DFT results

1. Mg4MnO5 (R-3m), +1.6% uniaxial strain along [0001], other dimensions held: DFT-PBE largest on-site spin moment 4.438 Bohr magnetons, strain energy 2.316 meV atom⁻¹, uniaxial tensile stress (negative in compression) 5.018 GPa